formula & space group & method & formation energy from the elements [eV/atom] \\
\hline
ordered Pd$_3$Sn$_{0.75}$Ge$_{0.25}$ & P4/mmm, No. 123 & r2SCAN meta-GGA & -0.5 \\
Sc$_4$Rh$_5$Al & P4/mmm, No. 123 & r2SCAN meta-GGA & -1.1 \\
Sc$_3$Au$_2$Hg$_3$ & P-62m, No. 189 & r2SCAN meta-GGA & -0.6 \\
Ti$_3$NbGa$_2$C$_2$ & P3m1, No. 156 & r2SCAN meta-GGA & -0.8 \\
K2Tl3Cl5 & C2/m & r2SCAN+rVV10 & -1.6 \\
NbMo$_7$ & P4/mmm, No. 123 & r2SCAN meta-GGA & 0.0 \\
HgP$_2$ & P4$_3$2$_1$2, No. 96 & r2SCAN meta-GGA & 0.0 \\
La$_2$Co$_3$ & Cmce, No. 64 & r2SCAN meta-GGA & 0.0 \\
CaMgNi$_2$Ge$_2$ & P-3m1, No. 164 & r2SCAN meta-GGA & -0.5 \\
Pb$_2$Cu(PO$_4$)$_2$ & C2/m, No. 12 & r2SCAN meta-GGA & -1.9 \\
CaAg$_2$In$_2$ & P4/nmm, No. 129 & r2SCAN meta-GGA & -0.3 \\
La$_3$Zn$_2$Al$_4$ & C2/m, No. 12 & r2SCAN meta-GGA & -0.5 \\
C$_{12}$H$_8$F$_2$N$_2$O$_2$ & P-1, No. 2 & r2SCAN+rVV10 & -0.3 \\
Na$_3$Ca$_2$BiO$_6$ & Fddd, No. 70 & r2SCAN meta-GGA & -2.1 \\
Sc3Cu4Si4 & Immm & r2SCAN meta-GGA & -0.6 \\
Y$_7$CoCl$_{12}$ & R-3, No. 148 & r2SCAN+rVV10 & -2.2 \\